Computed values

TeSe3O [No. 1], evaluated at temperature T = 300 K
functional: r²SCAN+rVV10
lattice thermal conductivity: 0.63 W/(m·K)
κ_L (isotopically pure): 0.63 W/(m·K)
κ_ph with boundary scattering for 100 nm grains: 0.53 W/(m·K)
lattice component of thermal diffusivity: 0.42 mm²/s
C_V/V: 1.48 MJ/(m³ K)
C_v-weighted anharmonic phonon linewidth as % of frequency: 7.3

DyAl3(BO3)4 [No. 155], p-type carriers
functional: r²SCAN with spin–orbit coupling
remark: The holes are so heavy that they may hop rather than move in bands, which the calculation assumes
600 K Seebeck coefficient when doped to 1e+18 carriers per cubic centimeter: 892 uV/K
600 K Seebeck coefficient when doped to 1e+19 carriers per cubic centimeter: 694 uV/K
600 K Seebeck coefficient when doped to 1e+20 carriers per cubic centimeter: 496 uV/K
600 K Seebeck coefficient when doped to 1e+21 carriers per cubic centimeter: 302 uV/K

Sr3(BO3)As [No. 194]
functional: DFT (r2SCAN)
centre of the most intense infrared absorption band: 1247 cm⁻¹
intensity of the strongest infrared line: 3122 km/mol
total intensity of the IR-active modes: 5391 km/mol
ω_LO,max: 1291 cm⁻¹

β-PbO
functional: r²SCAN and r²SCAN+rVV10
static k value: 75.2
measured: static permittivity = 25.9 (β-PbO massicot, orthorhombic)

In4SeS5 [No. 59]
functional: r²SCAN with spin–orbit coupling
remark: The undoped crystal's own electrons and holes change the coefficient by 10 μV/K or more up to 10¹⁹ per cm³ at 900 K, and the second set's often at heavier doping and lower temperature too. Those values hang on the gap, and on giving electrons and holes the same relaxation time. r2SCAN usually makes a gap too narrow. HSE06 gives these bands a gap of 1.27 eV
undoped electrical conductivity over relaxation time at 600 K: 0.0022 ×10¹⁸ per Ω m s
undoped electrical conductivity over relaxation time at 900 K: 0.058 ×10¹⁸ per Ω m s

CaYBiSe4 [No. 10]
functional: HSE06 with spin–orbit coupling
undoped electrical conductivity over relaxation time at 900 K: 0.00035 ×10¹⁸ per Ω m s

matsubaraite (Sr4Ti5Si4O22) [No. 12], evaluated at temperature T = 300 K
functional: DFT (r2SCAN)
percentage ratio of third-order to harmonic forces under classical thermal sampling: 14
% of heat-carrying phonon scattering from 4ph processes: 9
percentage contribution of tunneling to thermal conductivity: 20

Ag3CuIn4Te8 [No. 81], evaluated at temperature T = 300 K
functional: r²SCAN+rVV10
lattice thermal conductivity: 1.7 W/(m·K)
κ_L (isotopically pure): 1.7 W/(m·K)
κ_ph with boundary scattering for 100 nm grains: 0.96 W/(m·K)
lattice component of thermal diffusivity: 1.3 mm²/s
C_V/V: 1.24 MJ/(m³ K)
C_v-weighted anharmonic phonon linewidth as % of frequency: 3.7

Ga4SnSb2Se [No. 121]
functional: r²SCAN+rVV10 and r²SCAN
remark: signs depend on the cell's orientation
piezoelectric stress constant (e14): -0.37 C/m²
piezoelectric stress constant (e36): -0.32 C/m²

Ni4TiGeO8 [F-43m]
functional: r²SCAN+U
average volume per atom: 10.2 Å³ per atom

KErO2 [No. 166], evaluated at temperature T = 600 K
functional: DFT (r2SCAN)
wavenumber below which modes carry 50% of the heat in a polycrystal with 100 nm grains: 101 cm⁻¹
wavenumber below which modes carry 90% of the heat in a polycrystal with 100 nm grains: 174 cm⁻¹

La6RhO12 [No. 148], evaluated at temperature T = 300 K
functional: DFT (r2SCAN)
wavenumber below which modes carry 50% of the heat in a polycrystal with 100 nm grains: 55 cm⁻¹
wavenumber below which modes carry 90% of the heat in a polycrystal with 100 nm grains: 155 cm⁻¹